Crystal	Case	Theory	Remark	Reaction energy with each species adsorbed separately [eV]
formation of NH2* and H* from NH3* on the Rh(211) slab with EtCp preadsorbed at a surface density of 1.7 nm⁻²	1.78 nm² cell	rev-vdW-DF2	not checked against measurements	-0.42
formation of CH2CH2I* and H* from CH3CH2I* on the Ir(111) slab with Cp preadsorbed at a surface density of 1.9 nm⁻²	1.61 nm² cell	r2SCAN+rVV10//rev-vdW-DF2	not checked against measurements; the layer has a lower arrangement that the search missed	-0.32